{"compound": "HfV2C2", "space_group": "Immm", "method": "LAK", "remark": "doubtful: it includes the strain energy of another functional's geometry", "heat of formation [eV per atom]": -0.7}
{"compound": "VAu2", "space_group": "#63", "system": "+3.6% biaxial strain in the (010) plane", "method": "DFT (PBEsol)", "magnetic moment [μB/atom]": 0.0}